Computed values

molecular N₂ interstitial defect in a-InGaZnO₄ cooled at a rate of 3 K ps⁻¹, Fermi level at the bottom of the conduction band, with N₂ gas as the reference state
functional: DFT-r2SCAN
remark: a learned potential made the glass; not checked against measurements; without dispersion
standard deviation σ of ΔEf(q = 0) over sites adjoining voids: 0.19 eV

amorphous-state HfOF₂, reaction Hf* + 4 F* + 3 SiI4(g) → Hf vacancy + HfFI3(g) + 3 SiFI3(g) at a top Hf atom (originally bonded to 6 F), 1.39 nm² supercell
functional: HSE06-D3(BJ)//r2SCAN+rVV10
remark: r2SCAN+rVV10 missed its lab check on which materials etch; one site of one small amorphous model
overall reaction energy, normalised to the number of atoms removed: 2.07 eV